## polar orthorhombic (Pca21) ZrO2, (101) film at +3% biaxial strain
r²SCAN+rVV10 results
mean Born dynamical charge of Zr: 5.38 e
mean Born dynamical charge of O: -2.69 e